DD-PBE0 run on an interstitial O2 molecule in amorphous In-Ga-Zn oxide (In:Ga:Zn = 10:1:1) (remark: a learned potential made the glass; not checked against measurements, and a related check on crystals missed) finished: standard deviation over sites beside voids of the effective correlation energy U = 0.43 eV